formula, symmetry, system, method, remark, result
TiV2Ta3Ge3, Amm2, -, r²SCAN, -, mean interatomic distance between vanadium and its 12 nearest neighbouring atoms 2.826 Å
LaY3Ag2, P4/mmm, -, r²SCAN, -, average DOS within approximately ±0.4 eV of the Fermi level 1.047 states/eV per atom
CsSmS₂, R3̄m, "(112̄0) surface, 4.2 Å thick film", HSE06, -, net magnetization 1.25 μB/atom
Co₃Ni₃In₂, Fmmm, -, r²SCAN, -, average DOS within approximately ±0.4 eV of the Fermi level 0.782 states/eV per atom; spin polarization ratio near the Fermi energy -58.32 %; largest atomic spin magnetic moment 1.762 μB
MoIr₂Co, Amm2, -, PBEsol, -, average DOS within approximately ±0.4 eV of the Fermi level 0.749 states/eV per atom; spin polarization ratio near the Fermi energy 2.68 %; largest atomic spin magnetic moment 0.551 μB
Y₃ZnN, Pnma, "Ga_{Zn} center, substituted fraction x = 1/8", r²SCAN, "doubtful: the average over energy may be far from the value at the Fermi level itself, and can even change the other way", average DOS within approximately ±0.4 eV of the Fermi level 0.321 states/eV per atom
Sr₉Al₈SnSi₁₈, C2/m, two dopants in close proximity, r²SCAN, -, average DOS within approximately ±0.4 eV of the Fermi level 0.187 states/eV per atom; defect pairing energy (negative when pairing is favourable) 0.064 eV
La₂PtAl, R3m, "(112̄0) surface, 6.8 Å thick film", HSE12, -, theoretical band gap 0.00 eV
Ba₃CaGa₃, P6₃/mmc, "Gaᵢ× center, 42 atoms per supercell, pure elements as reference", mBEEF, doubtful: it includes the strain energy of another functional's geometry, energy of formation 0.40 eV
Rh₂Pd, P3̄m1, -, PBEsol, -, volume 13.8 Å³ per atom
Ru₂NiCu, P2/m, "Ni_{Cu}× center, 32 atoms per supercell", r²SCAN+rVV10, -, average DOS within approximately ±0.4 eV of the Fermi level 1.200 states/eV per atom
LaYCu₂, Fm3̄m, -, HSE06, -, theoretical band gap 0.00 eV
CuAlTe₂, Pm, "two-dimensional crystal, number of layers: 3", HISS, -, ionisation energy 5.19 eV
CaPtH4, Immm, -, r²SCAN, -, effective mass of electrons 0.27 m₀
MgCo₆P₄, P6̄m2, "Sb_{P} center (9-fold site), substituted fraction x = 1/12", r²SCAN+SOC, -, average DOS within approximately ±0.4 eV of the Fermi level 0.588 states/eV per atom
Ti5TaN6, C2/m, "neutral He interstitial, 36-atom cell", r²SCAN, -, average DOS within approximately ±0.4 eV of the Fermi level 0.411 states/eV per atom
Ga₅AlAs₂Sb₄, Pmm2, -, HSE06, -, theoretical widest band gap in the vicinity of the Fermi level 0.939 eV; theoretical electronic gap between occupied and empty levels 0.939 eV
AgGa₃Al, P6₃mc, "V_{Ag}× center, 40 atoms per supercell, pure elements as reference", r²SCAN, -, energy of formation 0.31 eV
tetragonal WO3, P4/ncc, "Ce substituting for W, 25% Ce", LDA+U, -, largest atomic spin magnetic moment 0.000 μB
Sr2ScO3Cl, P4/nmm, -, HSE06, -, theoretical smallest direct gap 5.735 eV
HfTi₃Mn₂, P4/mmm, "(110) surface, 8.5 Å thick film", PET-OMat-S (machine-learned potential), -, surface energy γ 1.81 J/m2
Ta₂Mo₅C₃N₄, P6̄m2, "P_{C} center (next to 3 Mo and 3 Ta), x_P = 8.33%", TASK, -, average DOS within approximately ±0.4 eV of the Fermi level 0.382 states/eV per atom
MgTiIrGa, F4̄3m, "Nb_{Ti} center, substituted fraction x = 1/16", r²SCAN+rVV10, -, substitutional energy 1.56 eV
Ti₆Co₅Cu, Immm, "(001) surface, 18.8 Å thick film", MACE-MPA-0 (machine-learned potential), -, surface energy γ 1.89 J/m2